crystal & symmetry & system & theory & remark & classical capture barrier from the configuration-coordinate curves (electron capture at charge 0) [eV] & Marcus capture barrier (electron capture at charge 0) [eV] & Marcus capture barrier (hole capture at charge -1) [eV] \\
\hline
InGaZnO$_4$ & P2/m, monoclinic & Zn-on-In antisite defect ($\mathrm{Zn_{In}}$), ordered-cation cell, In site, coordination number 6 (O), d$_{avg}$ = 2.19 Å, M = 1 μB (q = 0), M = 0 μB (q = -1), metastable at q = -1 & DD-r²SCAN & the carrier changes its orbital on the way; such barriers missed their lab check, and real ones can be far lower & 0.58 & 1.00 & 0.00 \\